Computed values

| Formula | Symmetry | Case | Functional | Remark | Result |
|---|---|---|---|---|---|
| tetragonal YCd₇Se₈ | P4/mmm, No. 123 | distant dopant pair | r2SCAN+SOC | - | electronic density of states near the Fermi level (within about 0.4 eV) 0.129 states/eV per atom |
| MgRh4Ge6 | I-42m | (001) surface, 9.0 Å film | r2SCAN | - | vacuum work function 5.0 eV |
| rhombohedral Pd₂Ni₅ | R-3m, No. 166 | - | r2SCAN | doubtful: it includes the strain energy of another functional's geometry | E_f 0.1 eV/atom |
| cubic VAu₃ | Pm-3m, No. 221 | - | r2SCAN | - | a 4.090 angstrom; D_calc 15.58 g/cm3; average distance from each atom to its closest neighbor 2.892 angstrom; average distance from Au to its 12 nearest neighbors 2.892 angstrom |
| monoclinic IrRh₂Co₄ | C2/m, No. 12 | Ag_Rh, substitution level 1/10 | MACE-MPA-0 (machine-learned potential) | - | ΔE_sub 1.2 eV |
| triclinic Ti₂Ta₄Nb | P-1, No. 2 | neutral Ta_Nb, 35-atom supercell | rev-vdW-DF2 | - | electronic density of states near the Fermi level (within about 0.4 eV) 1.423 states/eV per atom |
| tetragonal ScTiCu₄Al₂(110) surface | I4₁/amd, No. 141 | film thickness 4.3 Å | MACE-MPA-0 (machine-learned potential) | - | surface energy 1.5 J m-2 |
| trigonal HfV₃Al₂C₂ | P3m1, No. 156 | neutral Va_V (site 3 of 3), 32-atom simulation cell, with respect to the elemental phases | r2SCAN | - | defect formation enthalpy ΔH_f 3.8 eV |